Calculations on As2Sb2SeS2Te3 (P-1) with PBE+D3(BJ) yield a mixing energy relative to As₂Sb₂S₃Te₃ and As₂Sb₂Se₃Te₃ in the C2/m structure of -0.674 meV per atom.